## BaSrC3 (space group C2/m)
r²SCAN results
shear modulus: 22 GPa
Young's modulus: 58 GPa

## Co4(TeO6)(TeO3)2 (space group P-1)
r²SCAN+U+rVV10 results
shear modulus: 37 GPa
Young's modulus: 93 GPa

## K2Ba4Ni5TeO18 (space group P-3m1)
r²SCAN+U results
shear modulus: 23 GPa
Young's modulus: 63 GPa

## Li3IrPd4Cd4In4 (space group Fm-3m)
r²SCAN+rVV10 results
shear modulus: 37 GPa
Young's modulus: 99 GPa

## VRh4Zn5 (space group Cmmm)
r²SCAN results
shear modulus: 76 GPa
Young's modulus: 198 GPa

## NaSi6N4 (space group Cc)
r²SCAN results
shear modulus: 89 GPa
Young's modulus: 220 GPa

## Zr2CN (space group P63/mmc)
r²SCAN results
shear modulus: 123 GPa
Young's modulus: 314 GPa

## Ta2V2C3 (space group C2/m)
r²SCAN results
shear modulus: 143 GPa
Young's modulus: 360 GPa

## ZnH(OH) (space group P3m1)
r²SCAN+rVV10 results
shear modulus: 12 GPa
Young's modulus: 33 GPa

## Ti2V2Mn3Co (space group R-3m)
r²SCAN results
shear modulus: 73 GPa
Young's modulus: 174 GPa

## GeSiSe4 (space group P-42m)
r²SCAN+rVV10 results
shear modulus: 13 GPa
Young's modulus: 34 GPa

## B24SbAs23 (space group P31m)
r²SCAN+rVV10 results
shear modulus: 137 GPa
Young's modulus: 311 GPa

## Bi2CuHf4S11Cl (space group P21/m)
GGA-PBEsol results
shear modulus: 17 GPa
Young's modulus: 41 GPa

## MgHf4Nb6Sn4C8 (space group P2/m)
r²SCAN results
shear modulus: 80 GPa
Young's modulus: 201 GPa

## V13O31 (space group P-6)
r²SCAN+D4 results
shear modulus: 29 GPa
Young's modulus: 73 GPa

## KMnW2O8 (space group P-1)
r²SCAN results
shear modulus: 37 GPa
Young's modulus: 97 GPa

## Mg3AlV8O16 (space group P-4m2)
r²SCAN results
shear modulus: 71 GPa
Young's modulus: 188 GPa

## Mn2FeRh3 (space group P-3m1)
r²SCAN results
shear modulus: 91 GPa
Young's modulus: 237 GPa

## marcasite-type OsTe2
r²SCAN+rVV10 results
shear modulus: 87 GPa
Young's modulus: 215 GPa

## Bi(TeO3)I (space group P21/c)
r²SCAN+D4 results
shear modulus: 15 GPa
Young's modulus: 37 GPa

## Al3Mo8N16 (space group R-3m)
r²SCAN results
shear modulus: 205 GPa
Young's modulus: 502 GPa

## MnFeB2 (space group Pmc21)
r²SCAN results
shear modulus: 176 GPa
Young's modulus: 404 GPa

## Pd2AlTe (space group P4/nmm)
r²SCAN results
shear modulus: 19 GPa
Young's modulus: 49 GPa

## AlTiO3 (space group Cc)
r²SCAN+U results
shear modulus: 103 GPa
Young's modulus: 266 GPa

## Zr6Sn2C (space group P21/c)
r²SCAN results
shear modulus: 49 GPa
Young's modulus: 127 GPa

## Bi2CuO4 (space group P4/ncc)
r²SCAN+U+rVV10 results
shear modulus: 29 GPa
Young's modulus: 76 GPa

## IrGaGe (space group F-43m)
r²SCAN results
shear modulus: 17 GPa
Young's modulus: 48 GPa

## Rb2Zn2ThSeS4 (space group Cmcm)
r²SCAN results
shear modulus: 16 GPa
Young's modulus: 40 GPa

## HfTaCuAl3 (space group R3m)
r²SCAN results
shear modulus: 119 GPa
Young's modulus: 284 GPa

## LiAsTeO6 (space group P312)
r²SCAN+rVV10 results
shear modulus: 45 GPa
Young's modulus: 116 GPa

## Sc7TiV7O28(CO4) (space group Fmm2)
r²SCAN results
shear modulus: 62 GPa
Young's modulus: 164 GPa

## VNiB3 (space group Pmma)
r²SCAN results
shear modulus: 187 GPa
Young's modulus: 461 GPa